crystal & space group & case & functional & magnetic moment [μB per atom] \\
\hline
CoPtPdAg & Pmmm & - & DFT (LDA) & 0.64 \\
CoCl2 & - & sheet, +2% uniaxial strain in its plane, at right angles to a shortest lattice vector, other dimensions held & DFT (PBE) & 1.00 \\
BaSrMn4O8 & Immm & - & DFT (r2SCAN) & 0.00 \\
Fe$_{5}$Co$_{4}$Pd & P4/m & -2.4% uniaxial deformation along [110] & RPBE & 2.05 \\
TiVO$_{4}$ & I$\bar{4}$m2 & - & DFT (PBE) & 0.16 \\
La$_{3}$Co$_{4}$Pt$_{2}$Ge$_{6}$ & P4mm & - & DFT (PBE) & 0.09 \\
O3-NaCrO2 & R-3m & on the lattice of NaMoO2 & DFT (PBEsol) & 0.75 \\
MnZnSSe & Cm & - & DFT (PBE) & 0.00 \\